First-principles data

Within ωB97M-V//ωB97X-D3(BJ), the gas-phase ion-pair formation e⁻ + Zn(OEt) → Zn⁺ + OEt⁻ + e⁻ (remark: not checked against measurements) is found to have a thermochemical reaction threshold ΔE(0 K) of 8.95 eV. An O atom (bonded to 2 In, 1 Ga and 1 Zn; 3.55 Å from the defect) at interstitial H (charge +1; as a hydroxyl; nearest metals Ga at 2.5 Å, Zn at 2.6 Å, Zn at 2.7 Å, In at 2.7 Å and Zn at 3.1 Å) in am-InGaZnO₄ was studied in LAK on r2SCAN geometries (remark: such values missed their lab check; a learned potential made the glass), where its ¹⁷O quadrupole coupling constant (C_Q) equals 3.60 MHz. MoO2Cl2 adsorbed on a full inhibitor layer of pyrrole (bound by pyrrole → C4H4N* + ½ H2; 4.6 per nm²), less one molecule per cell, on bare molybdenum(110) (1.54 nm² supercell, gas pressure 10 Pa) was studied in transition-state theory on r2SCAN+rVV10 (remark: not checked against measurements; the inhibitors move aside, over an unknown barrier; with estimated vibrations), where its log10(θ) at adsorption-desorption equilibrium for the intact molecule, 400 °C, reactions ignored equals 0.0. Within HSE06 on r2SCAN geometries, an O atom (bonded to 4 Zn; 2.70 Å from the defect) at interstitial H (charge -1; as a hydroxyl; nearest metals Zn at 2.4 Å, Ga at 2.5 Å, Zn at 2.6 Å, Ga at 2.7 Å and Zn at 2.7 Å) in amorphous oxide with a metal composition of In:Ga:Zn = 1:2:1 (remark: such values missed their lab check; a learned potential made the glass; it may ionize in a larger cell; metals trap two of the electrons, and in HSE06 such forms are almost never as stable as charge +1; the sign means little, as η is near 1) is found to have a ¹⁷O quadrupole coupling constant (C_Q) of 1.70 MHz. Interstitial germanium (Geᵢ) in germanium (Ge) (charge-state-specific ground-state geometry) was studied in HSE06, where its relaxation volume ΔV_rel of the 0 charge state equals 23.6 Å3, its (dE_f/dε_∥)_min over orientations, (001) biaxial strain, tension positive, q = 0 equals -166 meV/%, its maximum dE_f/dε over defect orientations for biaxial tensile strain in the (001) plane, charge state 0 equals -125 meV/%, its rate of change of the formation energy with uniaxial-stress tensile strain along [110], q = 0, lowest value over orientations equals -120 meV/% and its strain derivative of the defect formation energy for uniaxial stress along [110] (tensile strain positive), charge state 0, maximum over defect orientations equals -42 meV/%. the gas-phase dissociative ionization e⁻ + CF3CH2CH3 → CH3CHCF3 + H⁺ + 2 e⁻ (parent molecule: 1,1,1-trifluoropropane) was studied in PBE0-D3(BJ)//ωB97X-D3(BJ), where its thermochemical reaction threshold ΔE(0 K) equals 17.74 eV. Within r2SCAN on r2SCAN+rVV10 geometries, a surface O atom (bonded to H and 2 Hf, and to Hf of the adsorbate; donating an H bond to O; 0.5 Å below the adsorbate-free surface's top heavy atom) beside intact adsorbed Hf(MeCp)2Me(OMe) on surface-hydroxylated m-HfO₂(1̄11) (2.3 OH_t and 2.3 OH_br per nm²) (adsorbed at an areal density of 0.76/nm²) is found to have an initial-state Bader charge of O (no core hole) of -1.37 e and a Bader charge on O in the core-hole state, including the charge of the hole of -0.85 e. P21/c Hf₀.₅Zr₀.₅O₂ co-doped with 6.25% Al and 3.12% Ge on the cation sublattice, charge-compensated by vacancies on 1.56% of O sites (fully relaxed, single Zr₁₅Hf₁₄Al₂GeO₆₃ SQS) was studied in HSE06 on r2SCAN+rVV10 geometries (remark: not checked against measurements), where its highest occupied energy level vs. that of the polar Pca2_1 polymorph, aligned on the anions equals 0.11 eV and its conduction-band offset relative to the polar Pca21 phase (anion-aligned) equals 0.04 eV.